Calculated properties

Q: What does DFT-r2SCAN give for the (101) tetragonal Ba₄Zr₃TiO₁₂ surface (P4/mmm) (a half-occupied layer of BaO termination above ZrO₂, BaO and ZrO₂, from the bulk band edges)?
A: The electron affinity is 2.39 eV.